formula  system  theory  remark  core-level Co 2p3/2 binding energy (from the Fermi level, calibrated to one measured line) [eV]
bare Co(0001)  surface Co atom (bonded to H and 9 Co; level with the adsorbate-free surface's top heavy atom; one of 6 alike) beside reacted GeH4 (split into GeH (on Co) and 3 × H (on Co)), coverage 1.19 per nm²  RPBE ΔSCF on r2SCAN+rVV10 geometries  its lab check passed, but had no case like this; its calibration, in a metal, may not carry over; other products may be lower; about the mean of a spin-split line  778.16
clean Si-Co-Si trilayer-terminated CoSi2(111)  surface Co atom (bonded to 7 Si, and to O of the adsorbate; 0.5 Å below the adsorbate-free surface's top heavy atom) beside intact adsorbed OH, coverage = 0.91/nm2  PBEsol ΔSCF on r2SCAN+rVV10 geometries  its lab check passed, but had no case like this; its calibration, in a metal, may not carry over  778.27